orthorhombic Ge2SeTe (Pmc2_1), 2D form, 1-layer
functional: r²SCAN+rVV10
remark: doubtful
ionisation energy: 4.43 eV

monoclinic In4GaP3As2 (Cm), neutral P antisite on the In site (site 1 of 4), 30-atom simulation cell, with respect to the elemental phases
functional: GGA-PBEsol
energy of formation: 1.77 eV

trigonal intermetallic ThNiIn (P31m), In-site Al, sublattice concentration 1/9
functional: r2SCAN meta-GGA
near-Fermi-level density of states (DOS, window half-width ≈ 0.4 eV): 0.562 states/eV per atom

Fe2PtNi (P4/mmm), Co substituting for Ni, 12.5% Co
functional: GGA-PBEsol
near-Fermi-level density of states (DOS, window half-width ≈ 0.4 eV): 0.793 states/eV per atom
spin polarisation near the Fermi level: -33.54 %
M_tot per cell: 52.96 Bohr magnetons
highest spin magnetic moment among all atomic sites: 2.780 Bohr magnetons

rhombohedral Na2Li2TeSe (R3m), (11-20)-oriented surface, 4.7 Å thick
functional: GGA-PBEsol
electron affinity χ: 2.01 eV

In4As2NSb (Pm)
functional: PET-MAD-S 1.6 (machine-learned potential)
ΔE_f: -0.13 eV/atom

Ta2TiVC4 (C2/m), (010) surface, 7.7 Å film
functional: r2SCAN meta-GGA
remark: doubtful: it includes the strain energy of another functional's geometry
surface energy per unit area: 3.51 J/m2

bismuth telluride Bi2Te3, neutral Te vacancy (3-fold site) in a sheet, 35-atom supercell
functional: GGA-PBEsol
electron affinity χ: 4.43 eV